Sc2Hf5ZrN2 (space group Amm2) by PET-OMat-S (machine-learned potential) → Voigt–Reuss–Hill shear modulus 63.49 GPa, polycrystalline Young's modulus (Hill) 159.6 GPa, max. Γ phonon freq. (computed cell) 573.3 1/cm, excess enthalpy over a mechanical mixture of Cmcm ScZr3N and Cmcm ScHf3N -5.819 meV atom⁻¹, VRH Poisson's ratio 0.257, longitudinal sound velocity vl (polycrystalline) 4.448 km s⁻¹